Computed values

C28H22N4 (P-1) by r2SCAN with spin–orbit coupling => valence spin splitting 0.00 meV, valence spin splitting coefficient α 0.00 eV Å, conduction spin splitting 0.00 meV, conduction spin splitting coefficient α 0.00 eV Å
rhombohedral H2HfTe (R3m, No. 160) by r2SCAN with spin–orbit coupling => valence spin splitting 170 meV, conduction spin splitting 140 meV
Ca6Al7O16F (I-42d) by r2SCAN with spin–orbit coupling => valence spin splitting 0.00 meV, conduction spin splitting 0.00 meV
YInTeSe (R3m) by r2SCAN with spin–orbit coupling => valence spin splitting 0.00 meV, valence spin splitting coefficient α 0.10 eV Å, conduction spin splitting 0.00 meV, conduction spin splitting coefficient α 0.06 eV Å
monoclinic Cl8K2U (C2/m, No. 12) by r2SCAN with spin–orbit coupling => valence spin splitting 0.00 meV, valence spin splitting coefficient α 0.00 eV Å, conduction spin splitting 0.00 meV, conduction spin splitting coefficient α 0.00 eV Å
C15H9F5N2O2 (P-1) by r2SCAN with spin–orbit coupling => valence spin splitting 0.00 meV, valence spin splitting coefficient α 0.00 eV Å, conduction spin splitting 0.00 meV, conduction spin splitting coefficient α 0.00 eV Å
MgGa2Te4 (R-3m) by r2SCAN with spin–orbit coupling => valence spin splitting 0.00 meV, valence spin splitting coefficient α 0.00 eV Å, conduction spin splitting 0.00 meV, conduction spin splitting coefficient α 0.00 eV Å
RbTl2AsBr6 (R-3) by r2SCAN with spin–orbit coupling => valence spin splitting 0.00 meV, valence spin splitting coefficient α 0.00 eV Å, conduction spin splitting 0.00 meV, conduction spin splitting coefficient α 0.00 eV Å
Tl3WO3F3 (R3) by r2SCAN with spin–orbit coupling => valence spin splitting 0.00 meV, conduction spin splitting 220 meV
monoclinic CaPa2Se6 (C2/m, No. 12) by r2SCAN with spin–orbit coupling => valence spin splitting 0.00 meV, valence spin splitting coefficient α 0.00 eV Å, conduction spin splitting 0.00 meV, conduction spin splitting coefficient α 0.00 eV Å
C6H10N8O5 (P-1) by r2SCAN with spin–orbit coupling => valence spin splitting 0.00 meV, valence spin splitting coefficient α 0.00 eV Å, conduction spin splitting 0.00 meV, conduction spin splitting coefficient α 0.00 eV Å
orthorhombic B3Cl6H6N3 (Pnma, No. 62) by r2SCAN with spin–orbit coupling => valence spin splitting 0.00 meV, valence spin splitting coefficient α 0.00 eV Å, conduction spin splitting 0.00 meV, conduction spin splitting coefficient α 0.00 eV Å
RbSr(BH4)3 (Pna21) by r2SCAN with spin–orbit coupling => valence spin splitting 0.00 meV, conduction spin splitting 0.00 meV
rhombohedral Pt2RbTe3 (R-3m, No. 166) by r2SCAN with spin–orbit coupling => valence spin splitting 0.00 meV, valence spin splitting coefficient α 0.00 eV Å, conduction spin splitting 0.00 meV, conduction spin splitting coefficient α 0.00 eV Å
trigonal ClH2IO2Sr2 (P3m1, No. 156) by r2SCAN with spin–orbit coupling => valence spin splitting 0.00 meV, conduction spin splitting 0.00 meV
KHF2 (R-3m) by r2SCAN with spin–orbit coupling => valence spin splitting 0.00 meV, valence spin splitting coefficient α 0.00 eV Å, conduction spin splitting 0.00 meV, conduction spin splitting coefficient α 0.00 eV Å